Calculations on triclinic C8H10O3 (P-1, no. 2) with r2SCAN+rVV10 yield a conduction-band effective mass of 5.00 m₀.